* amorphous Zn61Ge30W9 oxide: r2SCAN+rVV10 (remark: a learned potential made the glass) density 5.411 g cm⁻³, modulus of elasticity in tension 78.9 GPa, mean cationic coordination number ⟨CN⟩ 4.46, average bond distance 1.915 Å, energy of formation ΔEf -1.75 eV atom⁻¹
* Mo34W16Si10B40 glass: r2SCAN meta-GGA (remark: a learned potential made the glass) density 9.811 g cm⁻³, average bond distance 2.532 Å, energy of formation ΔEf -0.0630 eV atom⁻¹
* 66.7SiO2·30B2O3·3.3Li2O glass: r2SCAN+rVV10 (remark: a learned potential made the glass) density 2.118 g cm⁻³, modulus of elasticity in tension 44.7 GPa, mean cationic coordination number ⟨CN⟩ 3.59, average bond distance 1.548 Å, energy of formation ΔEf -2.77 eV atom⁻¹
* 43.9Bi2O3·56.1PbO glass: r2SCAN+rVV10 (remark: a learned potential made the glass) density 8.443 g cm⁻³, modulus of elasticity in tension 33.2 GPa, mean cationic coordination number ⟨CN⟩ 4.43, average bond distance 2.269 Å, energy of formation ΔEf -1.24 eV atom⁻¹
* amorphous As44Ge6Te37S13: r2SCAN+rVV10 (remark: a learned potential made the glass) density 4.872 g cm⁻³, modulus of elasticity in tension 20.6 GPa, mean coordination 2.59, average bond distance 2.545 Å, energy of formation ΔEf 0.0548 eV atom⁻¹
* Ca50La30Ti20 glass (at.%): r2SCAN meta-GGA (remark: a learned potential made the glass) density 3.263 g cm⁻³, mean coordination 12.1, average bond distance 3.689 Å, energy of formation ΔEf 0.189 eV atom⁻¹
* W59Cu31Al10 glass: r2SCAN meta-GGA (remark: a learned potential made the glass) density 14.66 g cm⁻³, mean coordination 12.4, average bond distance 2.759 Å, energy of formation ΔEf 0.334 eV atom⁻¹
* Ge21Sb15Te29Se35 glass: r2SCAN+rVV10 (remark: a learned potential made the glass) density 5.048 g cm⁻³, modulus of elasticity in tension 19.6 GPa, mean coordination 2.64, average bond distance 2.597 Å, energy of formation ΔEf -0.0958 eV atom⁻¹